Simulation summary

- In$_{2}$AlN$_{3}$ in P3m1, +2% biaxial strain in the (0001) plane: HSE06@PBE theoretical lowest direct band-gap energy E$_{dir}$ 1.229 eV
- alpha-cristobalite GeO2 in P41212: HSE06@PBE theoretical lowest direct band-gap energy E$_{dir}$ 5.095 eV; vs observed: GeO2 (rutile, P42/mnm): optical gap = 5.35 eV (direct-allowed transition)